HSE06 (partly with r2SCAN force constants) + T-matrix and Boltzmann transport run on 4H-SiC in P6₃mc, #186, Nᵢ defect, 4H host, orientation-averaged, defect in the -1 charge state, scattering by free electrons and holes omitted (remark: the same calculation in r2SCAN missed its lab check on dopants that give free carriers; the defect's scattering is probably a little low; from a small supercell, whose images affect the defect strongly) finished: 300 K lattice thermal conductivity at a defect density of 1E17 cm-3 = 468 W/(m K), lattice thermal conductivity at 300 K for a defect concentration of 1 × 10¹⁸ cm⁻³ = 446 W/(m K), lattice thermal conductivity (LTC) with 1 × 10^19 defects/cm^3 at T = 300 K = 353 W/(m K), 300 K lattice thermal conductivity at a defect density of 1E20 cm-3 = 180 W/(m K)
HSE06 (partly with r2SCAN force constants) + T-matrix and Boltzmann transport run on β-Ga2O3 in C2/m, Se on O's site, threefold (two octahedral Ga neighbors) O site, charge +2, Se relaxed off the site, no free-carrier scattering, 1e20 defects/cm³, averaged over directions (remark: the same calculation in r2SCAN missed its lab check on dopants that give free carriers) finished: κL (300 K, defect mass perturbation only) = 15.3 W/(m K)
HSE06 (partly with r2SCAN force constants) + T-matrix and Boltzmann transport run on GaInZnO₄ in R3m, #160, As_O defect, direction-averaged, ordered crystal model, O site in a 1 Ga/3 Zn coordination shell, defect charge q = -1, phonon-electron scattering omitted (remark: the same calculation in r2SCAN missed its lab check on dopants that give free carriers; the defect's scattering is probably a little low; the change in the bonds probably reaches beyond the atoms calculated; the real, disordered material conducts heat much less well) finished: 300 K lattice thermal conductivity at a defect density of 1E17 cm-3 = 24.6 W/(m K), lattice thermal conductivity at 300 K for a defect concentration of 1 × 10¹⁸ cm⁻³ = 24.4 W/(m K), lattice thermal conductivity (LTC) with 1 × 10^19 defects/cm^3 at T = 300 K = 22.8 W/(m K), 300 K lattice thermal conductivity at a defect density of 1E20 cm-3 = 17.3 W/(m K), κph (T = 300 K, n_def = 1 × 10²¹ cm⁻³) = 9.48 W/(m K)
r2SCAN + T-matrix and Boltzmann transport run on β-Si3N4 in P63/m, As on N's site, 6h N site, charge -2, As relaxed off the site, no free-carrier scattering, 1e20 defects/cm³ (remark: this method missed its lab check on dopants that give free carriers; the defect's scattering is probably a little low; may not be converged in the phonon mesh; this method makes the pure crystal's conductivity far too high) finished: κL (⊥ c, 300 K) = 52.9 W/(m K), lattice thermal conductivity along the c axis at 300 K = 81.5 W/(m K)
r2SCAN + T-matrix and Boltzmann transport run on GaAs, Clᵢ defect, defect charge +1, concentration 1e20 cm⁻³, carrier-phonon scattering not included (remark: this method missed its lab check on dopants that give free carriers; the defect's scattering is probably a little low; rough, as an atom is too loosely held to be harmonic) finished: lattice contribution to thermal conductivity at 300 K including boundary scattering with Lb = 20 nm = 5.41 W/(m K), lattice contribution to thermal conductivity at 300 K including boundary scattering with Lb = 100 nm = 10.1 W/(m K), lattice contribution to thermal conductivity at 300 K including boundary scattering with Lb = 1000 nm = 16.0 W/(m K)